First-principles data

Li3RhIn2 in P-62m; r2SCAN; net moment 0.00 μB per atom
Li₄OsO₅ in I4/m; r2SCAN; calculated least direct gap 0.64 eV
K₂NiO₂ in I4/mmm; r2SCAN; density 2.86 g/cm³; energy above competing phases -28 meV/atom; cohesive energy 3.74 eV/atom
V₅F₁₈ in C2/m; r2SCAN+U (remark: the magnetic order is undecided); largest atomic moment 1.53 μB; magnetisation 0.14 T; lead of parallel spins over the best other order 0.0 meV per magnetic atom